Task: estimate the PBEsol+D3(BJ) result for InBiSb2O6 in Pc (remark: doubtful: it includes the strain energy of another functional's geometry).
Answer: ΔHf -1.37 eV/atom

Task: estimate the B1WC result for ordered Mg0.2Cd0.8S in R3m.
Answer: theoretical band gap 2.27 eV

Task: estimate the r²SCAN result for K3In2Br5 in I4/mmm (+1.12% [110]/[001] shear strain) (remark: without LO-TO splitting).
Answer: maximum zone-center phonon frequency (no LO-TO splitting) 137 cm⁻¹

Q: What does TM give for Y2ScInN4 in Cmmm (+2.4% biaxial strain in the (001) plane)?
A: The theoretical smallest valence-to-conduction band gap at the same k-point is 0.740 eV.

Task: estimate the GGA-PBEsol result for TiRuRhAl in P4mm.
Answer: second-order elastic constant C44 104.6 GPa, ν (Hill average) 0.290, longitudinal wave velocity of the polycrystalline aggregate 6.585 km/s, transverse sound velocity vt of the polycrystalline aggregate 3.582 km/s and θD from the mean sound velocity 496.9 K

Task: estimate the PET-OMat-S+D3(BJ) (machine-learned potential) result for Lu2O2S in P63/mmc.
Answer: volume 15.0 Å³ per atom

Task: estimate the HSE result for La2VNiO6 in R-3 (remark: not the ground state).
Answer: total magnetic moment per atom 0.30 μ_B/atom

Task: estimate the HSE result for TiSiC2 in P63mc (at the lattice parameters of HfSiC2).
Answer: theoretical smallest valence-to-conduction band gap at the same k-point 1.802 eV